Computed values

| crystal | symmetry | system | functional | surface energy γ [J/m²] |
|---|---|---|---|---|
| pirquitasite (Ag$_2$ZnSnS$_4$) | I-4, tetragonal | (101) facet | DFT (r2SCAN) | 0.40 |
| (20-21)-oriented CaRh$_3$Ga$_2$ surface | P6/mmm, hexagonal | - | DFT (PBEsol) | 1.58 |